Calculated properties

Ti_Al at the CSL interface between NiAl(110) and wurtzite AlN(000-1) with N termination of the AlN, most compressed Al site, solute density 1/0.93 nm⁻², coincidence cell 8:11, twist 12.4°, ε(AlN) = 3.7%, -2.7% by r2SCAN (remark: not checked against measurements; an idealized interface, with no sites tried inside the AlN) -> impurity segregation energy with respect to a substitutional lattice site in bulk NiAl (negative if bound) -0.84 eV
Mn substituting for Al at the Σ7 (321)[-111] symmetric tilt grain boundary in CsCl-type NiAl, substituting for Al 0.5 Å from the boundary plane, one solute atom per 0.92 nm² by r2SCAN (remark: not checked against measurements) -> impurity segregation energy with respect to a substitutional lattice site in bulk NiAl (negative if bound) -0.12 eV